First-principles data

r²SCAN+rVV10 gives a (011)-oriented C2O7S surface in P21 a surface formation energy of 0.15 J m-2.
r2SCAN gives a (10-11)-oriented PtCa3O6 surface in R-3 a surface formation energy of 1.14 J m-2.
r²SCAN+rVV10 predicts that a (112)-oriented olivine-type SnCa2S4 surface has a surface formation energy of 0.65 J m-2.
PBEsol predicts that a (40-1)-oriented Cr2Th2C3 surface in C2/m (no spin) has a surface formation energy of 1.97 J m-2.